Simulation summary

P4/mmm TaRu(110) on P42/mnm GeO2(101) / r2SCAN+rVV10 (remark: this method failed a lab check: work of separation) / work of separation 3.84 J/m2
tetragonal Bi$_2$O$_2$Se(101) deposited on zircon-type ZrSiO$_4$(100) / r2SCAN+rVV10 / work of separation 0.567 J/m2 / closest atomic contact across the interface 1.98 angstrom / dipole-induced potential shift at the interface -1.46 eV
orthorhombic Ca$_2$Si(011) deposited on cubic Xe(110) / r2SCAN+rVV10 / work of separation 0.130 J/m2 / closest atomic contact across the interface 3.49 angstrom / dipole-induced potential shift at the interface 0.511 eV
α-SnWO$_4$(010) deposited on tetragonal HfO$_2$(100) / r2SCAN+rVV10 / work of separation 0.866 J/m2 / closest atomic contact across the interface 2.06 angstrom / dipole-induced potential shift at the interface -0.489 eV
monoclinic TiS$_3$(001) deposited on tetragonal AlInAs$_2$(100) [zincblende (110)] / r2SCAN+rVV10 / work of separation 0.293 J/m2 / closest atomic contact across the interface 3.46 angstrom / dipole-induced potential shift at the interface -0.0147 eV
two-layer ZnAs$_2$O$_4$ slab / r2SCAN+rVV10 / work of separation 0.356 J/m2 / k$_s$ 24.1 GPa/nm / vdW gap between facing atomic planes 2.93 angstrom
cubic CuI(110) deposited on pyrochlore La$_2$Zr$_2$O$_7$(110) / r2SCAN+rVV10 / work of separation 0.382 J/m2 / closest atomic contact across the interface 1.87 angstrom / dipole-induced potential shift at the interface 0.944 eV
cubic ZrMo$_2$(111) deposited on cubic Laves phase HfMo$_2$(111) / r2SCAN+rVV10 / work of separation 6.65 J/m2 / closest atomic contact across the interface 2.66 angstrom / work function of the film minus that of the substrate 1.04 eV
hexagonal NbN(10$\bar{1}$0) deposited on rhombohedral In$_6$WO$_{12}$(11$\bar{2}$0) / r2SCAN+rVV10 (remark: this method failed a lab check: work of separation) / work of separation 0.999 J/m2
tetragonal TlInSe$_2$(211) deposited on chalcopyrite MgGeAs$_2$(001) / r2SCAN+rVV10 / work of separation 0.684 J/m2 / closest atomic contact across the interface 2.44 angstrom / dipole-induced potential shift at the interface -0.233 eV
hexagonal Re(10$\bar{1}$0) deposited on rhombohedral Sr$_2$NBr(10$\bar{1}$4) / r2SCAN+rVV10 (remark: this method failed a lab check: work of separation) / work of separation 2.18 J/m2
Fm-3m Rh(111) on R-3m Ba3P2O8(0001), fit 2 / r2SCAN+rVV10 (remark: this method failed a lab check: work of separation) / work of separation 0.503 J/m2
cubic SrSe(100) deposited on cubic SrTiO$_3$(100) / r2SCAN+rVV10 / work of separation 0.630 J/m2 / closest atomic contact across the interface 2.58 angstrom / dipole-induced potential shift at the interface -0.117 eV
rhombohedral Ni$_3$S$_2$(10$\bar{1}$1) deposited on cubic HoTl(110) / r2SCAN+rVV10 / work of separation 2.16 J/m2 / closest atomic contact across the interface 2.58 angstrom / work function of the film minus that of the substrate 0.894 eV
rhombohedral CrGeTe$_3$(0001) deposited on hexagonal InN(10$\bar{1}$0) / r2SCAN+rVV10 / work of separation 0.576 J/m2 / closest atomic contact across the interface 3.12 angstrom / dipole-induced potential shift at the interface -0.350 eV
orthorhombic Cu$_3$Ge(001) deposited on tetragonal Zr$_3$Te(110) / r2SCAN+rVV10 / work of separation 3.79 J/m2 / closest atomic contact across the interface 2.65 angstrom / work function of the film minus that of the substrate 1.15 eV
Pm-3m PdCu3(110) on Fm-3m CoSi2(110) / r2SCAN+rVV10 / work of separation 3.52 J/m2 / closest atomic contact across the interface 2.36 angstrom / work function of the film minus that of the substrate -0.523 eV
orthorhombic Bi$_2$GeO$_5$(110) deposited on chalcopyrite MgGeAs$_2$(110) / r2SCAN+rVV10 / work of separation 1.31 J/m2 / closest atomic contact across the interface 1.87 angstrom / dipole-induced potential shift at the interface -1.99 eV
chalcopyrite MgGeAs$_2$(110) deposited on tetragonal MnO$_2$(100) / r2SCAN+rVV10 / work of separation 1.48 J/m2 / closest atomic contact across the interface 1.84 angstrom / dipole-induced potential shift at the interface -1.96 eV
P63mc CdS(11-20) on P-3m1 CaMg2N2(10-11) / r2SCAN+rVV10 / work of separation 0.676 J/m2 / closest atomic contact across the interface 2.30 angstrom / dipole-induced potential shift at the interface 1.97 eV
P21/m ZrTe3(001) on F-43m TiPtGe(100) / r2SCAN+rVV10 (remark: this method failed a lab check: work of separation) / work of separation 1.30 J/m2
film of Ag(111) on rock salt-type LiF(110) / r2SCAN+rVV10 (remark: this method failed a lab check: a work of adhesion's change between two substrates) / work of separation 0.470 J/m2 / W$_{adh}$ (upper limit 2 × metal surface energy) 0.469 J/m2 / wetting angle 128 degrees
tetragonal Hf$_3$Si$_2$(110) deposited on rhombohedral RbPrSe$_2$(10$\bar{1}$4) / r2SCAN+rVV10 (remark: this method failed a lab check: work of separation) / work of separation 1.38 J/m2
cubic SrTe(100) deposited on tetragonal PtS(001) / r2SCAN+rVV10 / work of separation 0.436 J/m2 / closest atomic contact across the interface 3.25 angstrom / dipole-induced potential shift at the interface -1.08 eV